alpha-cristobalite SiO2 (101) surface carrying 4.9 × 10¹⁴ single silanols/cm², band of the bend of OH bonded to Si (one mode per cell) at the reacting site after the step O-H* + Hf(NEtMe)4 → O-Hf(NEtMe)3* + HNEtMe, computational cell 1.6 nm² in area
functional: r²SCAN+rVV10
remark: not checked against measurements; the product may have lower forms
infrared intensity (per cell, field normal to the surface): 29 km/mol

*SiF2N(CH3)2 → *N(CH3)2 + *SiF2 on the Si-terminated (110) facet of Mo3Si
functional: harmonic transition-state theory on RPBE//rev-vdW-DF2
log10 of the forward rate constant in s⁻¹ (200 °C): 5.0
log10 of the forward rate constant in s⁻¹ (300 °C): 6.5
log10 of the forward rate constant in s⁻¹ (400 °C): 7.6
log10 of the backward rate constant in s⁻¹ (300 °C, per site at unit coverages): 10.8

reaction MoBr2(CO)3(g) + e⁻ → MoBr2(CO)2(g) + CO⁺(g) + 2e⁻
functional: B2GP-PLYP-D3(BJ)//ωB97X-D3(BJ)
remark: not checked against measurements; a ground state's spin is unsure
thermochemical threshold energy at 0 K: 15.22 eV

bare copper(111), reaction NMe3 → C3H8N* + H* (by C-H scission; NMe3 = trimethylamine), 0.88 nm² surface unit cell, gas-phase pressure of 10 Pa
functional: transition-state theory on optB88-vdW//r²SCAN+rVV10
remark: r2SCAN+rVV10 missed its lab check on sticking probabilities
Arrhenius activation energy of the reaction from the adsorbed state (250 °C): 1.04 eV
log10 of the rate constant of the reaction from the adsorbed state in s⁻¹ (250 °C): 3.7
log10 of the reverse rate constant in s⁻¹ (250 °C): 11.7
log10 of the reaction probability per collision (250 °C): -5.4

In replacing one Si atom at a depth of 3.1 Å in Ni-terminated δ-Ni2Si(100), indices refer to a cell with b < a < c
functional: RPBE on rescaled rev-vdW-DF2 geometries
remark: the same calculation in rev-vdW-DF2 missed its lab check on pure metals
segregation energy (from the like site 3.5 Å deep, negative if this site is favored): 0.05 eV

protolytic cleavage of a ligand from WF6 by (CH3)2NNH2 yielding W(CH3N(CH3)NH)F5 and HF in the gas phase
functional: r²SCAN-D4//ωB97X-D3(BJ)
remark: the same calculation in ωB97M-V missed its lab check on activation energies
activation enthalpy at 298 K (from separated reactants, singlet path): 52.0 kJ/mol

amorphous InGaZnO_x (In/Ga/Zn molar ratio 1/1/2), O atom (neighbours Ga at 1.92 Å (which has 4 O), Ga at 1.99 Å (4 O), In at 2.10 Å (5 O), Zn at 2.32 Å (4 O); 3.8 Å from the defect) at an O vacancy (charge +2; the missing O was bonded to 2 Ga and 1 Zn; nearest metals Zn at 1.9 Å, Ga at 2.2 Å, Zn at 2.5 Å, Zn at 2.6 Å and Ga at 2.9 Å)
functional: HSE06 on r²SCAN geometries
remark: such values missed their lab check; a learned potential made the glass; includes a lasting rearrangement of the glass
quadrupole coupling C_Q of ¹⁷O: 2.98 MHz
field-gradient asymmetry η: 0.41

amorphous InGaZnO_x (In/Ga/Zn molar ratio 5/1/3), O atom (bonded to 3 In and 1 Zn; 3.32 Å from the defect) at an O vacancy (charge +2; the missing O was bonded to 3 In; nearest metals In at 2.1 Å, In at 2.4 Å, In at 2.5 Å, Ga at 3.1 Å and Zn at 3.5 Å)
functional: HSE06 on r²SCAN geometries
remark: such values missed their lab check; a learned potential made the glass; the sign means little, as η is near 1
quadrupole coupling C_Q of ¹⁷O: -1.40 MHz

N on O's site in amorphous In2O3, at an O site originally bonded to In at 2.06 Å, In at 2.13 Å, In at 2.21 Å, In at 2.44 Å
functional: HSE06 hybrid DFT
remark: a learned potential made the glass; not checked against measurements, and a related check on crystals missed; a single hole may be bound too weakly; one site in one model
transition level below conduction band (+1/0): 0.02 eV
transition level below conduction band (0/-1): 0.66 eV
transition level above valence band (+1/0): 1.86 eV
transition level above valence band (0/-1): 1.22 eV

gas-phase dissociation CuCp(OH)⁻ (rearranged) → CuCp⁻ + OH
functional: ωB97M-V//ωB97X-D3(BJ)
remark: not checked against measurements; the double hybrid and the other functionals disagree; a structure keeps a stray imaginary mode
dissociation energy at 0 K: 4.38 eV

Hf-substituted perovskite SrTiO3 (1 Hf on Ti sites per 4 formula units), pseudomorphic (001) layer, equibiaxial strain +3%, crystal symmetry P2
functional: DD-PBE0 on r²SCAN+rVV10 geometries
remark: not checked against measurements; for one orientation of the dopants
calculated band gap: 4.4 eV

hexagonal wurtzite AlN(0001) slab between the C-terminated (111) surfaces of two TaC electrodes shorted together, single-domain slab with 8 cation planes, rock-salt-structured TaC strained to match it, abrupt contacts, planes indexed in the direction of the polarization
functional: r²SCAN+rVV10
remark: not checked against measurements
mean cation Bader charge in cation plane 1: 2.40 e
mean cation Bader charge in cation plane 2: 2.39 e
mean cation Bader charge in cation plane 3: 2.40 e
mean cation Bader charge in cation plane 4: 2.40 e
mean cation Bader charge in cation plane 5: 2.40 e
mean cation Bader charge in cation plane 6: 2.40 e

silicon in place of carbon close to where SiO2 meets the polar surfaces of the 4H polytype of SiC, z = 3.0 Å on the 4H-SiC side of interface 2 (C-face (000-1) 4H-SiC against SiO2), bonded to 4 Si atoms
functional: HISS
remark: one site in one model; the same calculation in HSE06 missed its lab check
transition level above valence band of 4H-SiC (+1/0): 0.45 eV
transition level above valence band of 4H-SiC (0/-2): 3.67 eV

free-standing (01-11) film of 6 cation layers cut from hexagonal (P-3m1) La2O3, bare slab, Miller indices for a 3.9 × 3.9 × 6.1 Å cell
functional: r²SCAN+rVV10
remark: not checked against measurements
mean bond length in cation layer 1 (counted from the surface, mean of both faces): 2.409 Å
mean bond length in cation layer 2 (counted from the surface, mean of both faces): 2.447 Å
mean bond length in cation layer 3 (counted from the surface, mean of both faces): 2.446 Å

oxygen interstitial (O_i) in low-density amorphous InGaZnO4, density 4.75 g/cc, at a site where it rests at charge 0 as a peroxide ion, with O bonded to Ga at 1.90 Å, Ga at 1.95 Å, and O bonded to Zn at 2.07 Å, In at 2.33 Å, Fermi level at the conduction band minimum, against ½O2
functional: r2SCAN meta-GGA
remark: a learned potential made the glass; not checked against measurements, and a related check on crystals missed; a single hole may be bound too weakly; one site in one model
formation energy (charge -1): 0.00 eV

amorphous InGaZnO_x (In/Ga/Zn molar ratio 2/1/1), In atom (neighbours O at 2.08, 2.14, 2.19, 2.19, 2.22 and 2.38 Å; nearest metal Zn at 3.18 Å), quenched sample no. 1, free of defects
functional: r2SCAN meta-GGA
remark: not checked against measurements; a learned potential made the glass
initial-state In 1s binding-energy shift (relative to its element's mean in the defect-free film): -0.26 eV

reaction CuI* → Cu* + I* on Al-terminated θ-CuAl2(001) precovered with 10.9 Al per nm², slab area 1.46 × 10⁻¹⁴ cm² per cell
functional: harmonic transition-state theory on rev-vdW-DF2
remark: this method missed its lab check on clean surfaces' barriers; the saddle has no imaginary mode on a rigid slab
log10 of the backward rate constant in s⁻¹ (300 °C, per site at unit coverages): 7.9
log10 of the reaction probability per collision from the gas (300 °C): 0.0

F-for-O substitution in amorphous In-Ga oxide with 2 In to every 1 Ga, at an O position whose bonds to In were 2.16, 2.17, 2.25 and 2.30 Å long before the defect was created
functional: DD-PBE0
remark: a learned potential made the glass; not checked against measurements; one site in one model; may include the glass's own relaxation; includes a lasting rearrangement of the glass
transition level below conduction band (+1/-1): -1.03 eV

bare molybdenum(110), reaction GaCl3 → GaCl2* + Cl* at a full inhibitor layer of butanethiol (bound by BuSH → C4H9S* + ½ H2; 5.9 per nm²), 1.54 nm² surface unit cell, gas-phase pressure of 10 Pa
functional: transition-state theory on rev-vdW-DF2//r²SCAN+rVV10
remark: not checked against measurements; from a constrained structure, not a true saddle; other bonds change too; the inhibitors move aside, over an unknown barrier; the top may be a constrained point on the way into the layer; with estimated vibrations
log10 of the rate constant of the reaction from the adsorbed state in s⁻¹ (250 °C): -4.4

the gas-phase dissociation C2H6 → CH3 + CH3, parent molecule: ethane
functional: ωB97M-V//ωB97X-D3(BJ)
remark: not checked against measurements
bond dissociation energy at 0 K: 3.84 eV

amorphous In-Zn oxide (In:Zn = 2:1), H on metal at an O vacancy holding one H (charge +1)
functional: HSE06 on r²SCAN geometries
remark: such values missed their lab check, which had only other elements; a learned potential made the glass; some sites include a lasting rearrangement of the glass
size of the quadrupole coupling C_Q of ²H (mean over 6 sites): 0.062 MHz
size of the quadrupole coupling C_Q of ²H (lowest of 6 sites): 0.049 MHz
size of the quadrupole coupling C_Q of ²H (highest of 6 sites): 0.069 MHz
scatter (1σ) of the size of the quadrupole coupling C_Q of ²H (over 6 sites): 0.007 MHz

the reaction TiCpCl3* → TiCl3* + (Cp)* on Al-terminated γ-TiAl(110)
functional: harmonic transition-state theory on RPBE//rev-vdW-DF2
remark: may include the slab's own magnetism; DFT didn't follow the whole path; the saddle is mainly another motion than the bond's breaking
log10 of the forward rate constant in s⁻¹ (200 °C): -4.6
log10 of the forward rate constant in s⁻¹ (300 °C): -1.7
log10 of the forward rate constant in s⁻¹ (400 °C): 0.4
log10 of the backward rate constant in s⁻¹ (300 °C, per site at unit coverages): -1.3
log10 of the reaction probability per collision from the gas (300 °C): -17.0

gas-phase dissociative ionization e⁻ + TaCl3(OiPr) → TaCl3⁺ + OiPr + 2 e⁻
functional: r²SCAN-D4//ωB97X-D3(BJ)
remark: not checked against measurements
thermochemical threshold energy at 0 K: 12.06 eV

cubic ZrN (zirconium mononitride) (space group Fm-3m, cubic), vacancy-mediated migration of cobalt, Zr-site substitutional–vacancy pair, vacancy also on the Zr site
functional: PBEsol on r²SCAN geometries
remark: not checked against measurements
solute-vacancy binding energy (positive if they attract): 0.12 eV

clean (0001) surface of ruthenium, C atom (in CO; bonded to O, and to 3 Ru of the surface) of reacted tricarbonyl(1,3-cyclohexadiene)ruthenium (split into C8H8O2Ru (on Ru) and CO (on Ru)), θ = 0.99 nm⁻²
functional: RPBE ΔSCF on r²SCAN+rVV10 geometries
remark: not checked against measurements; other products may be lower
core-level C 1s binding-energy shift (relative to C bonded to O and Ru in gaseous Ru(chd)(CO)3, after adding the adsorbate-free surface's work function): -2.86 eV

β-Si3N4(0001) surface with OH and NH densities of 6.0 and 6.0 nm⁻², respectively, MoO2Cl2 adsorbed on a full inhibitor layer of bis(dimethylamino)dimethylsilane (bound by SiMe2(NMe2)2 + H* → SiC4H12N* + C2H7N; 2.0 per nm²), less one molecule per cell,, 1.50 nm² of surface per supercell
functional: HSE06-D3(BJ)//r²SCAN+rVV10
remark: not checked against measurements; the slab has a lower form
molecular adsorption energy (negative if bound): -1.04 eV

bare W(110), surface W atom (bonded to 10 W, and to S of the adsorbate; 0.1 Å above the adsorbate-free surface's top heavy atom; one of 2 alike) beside intact adsorbed EtSH, coverage 0.88 per nm²
functional: r²SCAN+rVV10
remark: at best metastable, as a reacted form is lower
shortest bond length W-W: 2.70 Å
longest bond length W-W: 3.19 Å
bond length W-S (to the adsorbate): 2.43 Å

amorphous InGaZnO_x (In/Ga/Zn molar ratio 1/1/4), O atom (bonded to 1 In and 3 Zn; 3.01 Å from the defect) at an O vacancy holding one H (charge +1; as H on metal; the missing O was bonded to 4 Zn; nearest metals Zn at 2.0 Å, Zn at 2.0 Å, Zn at 2.0 Å, Zn at 3.0 Å and Zn at 3.4 Å)
functional: LAK on r²SCAN geometries
remark: such values missed their lab check; a learned potential made the glass
quadrupole coupling C_Q of ¹⁷O: 3.55 MHz

isolated system of one neutral phosphorus atom and one neutral manganese atom, lowest state found, E(AB) − E(A) − E(B)
functional: scalar-relativistic PBE0
remark: not checked against measurements
interaction energy (1.1 Å apart): 38.66 eV
interaction energy (1.2 Å apart): 24.55 eV
interaction energy (1.3 Å apart): 15.37 eV
interaction energy (1.4 Å apart): 9.174 eV
interaction energy (1.5 Å apart): 5.155 eV
interaction energy (1.6 Å apart): 2.592 eV

o-Hf0.5Zr0.5O2(100)/a-Al2O3 heterostructure, O atom (bonded to 1 H at 0.98 Å, 2 Al at 1.86 to 1.97 Å and 1 Zr at 2.69 Å; bonded to the added H; 1.2 Å into the amorphous Al2O3 from the interface) at interstitial H (charge +1; 1.5 Å into the amorphous Al2O3 from the interface) in a stack
functional: HSE06 hybrid DFT
remark: one small model of the interface; the alloy is an ordered stand-in
intrinsic-atomic-orbital (IAO) charge of O (ground state): -0.76 e

gaseous W(CO)2(N2), name: dicarbonyl(dinitrogen)tungsten
functional: CCSD(T)//ωB97X-D3(BJ)
remark: not checked against measurements
vertical ionization energy: 7.75 eV
vertical electron affinity: 1.71 eV
adiabatic electron affinity: 1.82 eV
anion vertical detachment energy: 1.81 eV

gas-phase reaction Ba(iPr-amd)2 → Ba(iPr-amd) + iPr-amd, iPr-amd: N,N'-diisopropylacetamidinato
functional: a collision-limit estimate on PBE0-D3(BJ)
remark: not checked against measurements
log10 of an upper bound on the high-pressure rate constant in s⁻¹ (200 °C): -19.5
log10 of an upper bound on the high-pressure rate constant in s⁻¹ (300 °C): -12.2
log10 of an upper bound on the high-pressure rate constant in s⁻¹ (400 °C): -7.1